Simulation summary

Calculations on Co2Pd3 [P4132] with r2SCAN yield a V/N of 13.5 Å^3/atom. With HSE06, we obtain for BiGaO3 [#161] a calculated bandgap energy of 4.18 eV. Calculations on a Mn4CoGe(100) slab [#131] with r2SCAN (remark: perhaps lowered by a distortion) yield a surface energy γ of 1.46 J/m2. Calculations on Pb2OsO4 [P42/mbc] with r2SCAN yield a total magnetic moment per atom of 0.00 μ_B/atom. Calculations on Sr5C2Te [#13] with r2SCAN (remark: the magnetic order is undecided) yield a largest atom-resolved magnetic moment of 0.04 Bohr magnetons, a magnetisation μ0M of 0.01 T and a spin polarization ratio at the Fermi energy (absolute value) of 2 %. With r2SCAN, we obtain for Ba3SnTe [#62] a V/N of 45.1 Å^3/atom. Calculations on SnGeP4 [#55] with r2SCAN yield a total magnetic moment per atom of 0.00 μ_B/atom. Calculations on Ti3Tc2O10 [I41md] with r²SCAN+U yield a theoretical density of 5.16 g/cm3 and a ΔE vs. competing phases of 10 meV/atom. Calculations on La2NiO5 [#14] with r2SCAN yield a total magnetic moment per atom of 0.00 μ_B/atom. Calculations on Li5Mn7O16 [#58] with r²SCAN+U yield a total magnetic moment per atom of 0.79 μ_B/atom. With HSE06, we obtain for LiCa3OsO6 [#167] a calculated bandgap energy of 2.71 eV. Calculations on Ru2Cu3 [#164] with r2SCAN yield a theoretical density of 10.41 g/cm3, a ΔE vs. competing phases of 40 meV/atom, an energy of cohesion of 4.81 eV atom⁻¹ and a density of states at the Fermi energy of 0.48 per eV per atom. Calculations on Al2Si2O7 [#12] with r2SCAN yield a theoretical density of 3.43 g/cm3, a ΔE vs. competing phases of 81 meV/atom and an energy of cohesion of 6.38 eV atom⁻¹. As measured, Al2Si2O7 (metakaolinite) has a density of 2.6 g/cm³ (298 K). Calculations on CaFeN2 [I-42d] with r2SCAN yield a ΔHf of -0.55 eV atom⁻¹. Calculations on CrNbRuSe6 [C2/m] with r²SCAN+rVV10 (remark: the magnetic order is undecided) yield a total magnetic moment per atom of 0.26 μ_B/atom. Calculations on LaHfCoSi [#38] with r2SCAN yield a ΔHf of -0.52 eV atom⁻¹. Calculations on the (110) surface of BaSrAg2Bi2 [Pnnm] with r²SCAN+rVV10 yield a surface energy γ of 0.73 J/m2. Calculations on L10 iron palladium with OFR2 yield a ΔHf of -0.04 eV atom⁻¹. With r²SCAN+rVV10, we obtain for MgZrSe3 [#70] a ΔHf of -1.46 eV atom⁻¹. Calculations on Y2Cu2O5 [#33] with r²SCAN+U yield a G-modulus of 54 GPa and a Young's modulus E of 143 GPa. Calculations on delta-potassium hexafluoroaluminate with r2SCAN yield a theoretical density of 2.75 g/cm3, a ΔE vs. competing phases of 18 meV/atom and an energy of cohesion of 4.56 eV atom⁻¹. Calculations on cubic perovskite strontium chromite [#221] with r2SCAN yield a ΔHf of -2.68 eV atom⁻¹. With r²SCAN+U, we obtain for Fe3ScO6 [#206] an E(lowest collinear) − E(noncollinear) of 9.9 meV per magnetic atom, a stabilisation energy of non-collinear magnetic order at fixed crystal structure of 12.2 meV per magnetic atom, an energy gain of noncoplanar order over the lowest coplanar or collinear state of 2.8 meV per magnetic atom, an E(trial's own order) − E(lowest order found, collinear or not) of 10.8 meV per magnetic atom, an angle between the nearest non-collinear spins of 120 degrees and a m_net per magnetic atom (spins free to rotate) of 0.00 Bohr magnetons. With PBEsol+DMFT at 600 K with a fixed double counting, paramagnetic, we obtain for Mn4NiSi5 [#19] (double counting: fixed, bands: pbesol, kelvin: 600) a calculated paramagnetic-phase band gap from dynamical mean-field theory of 0.0 eV, a ratio of the DMFT effective mass to the band mass of 1.95, a γ per formula unit (DMFT) of 48.6 mJ/(mol K²), a maximum single-axis long-lived local moment of the paramagnetic phase from DMFT of 0.92 Bohr magnetons and a max. local √⟨m_z²⟩ (DMFT) of 2.07 Bohr magnetons.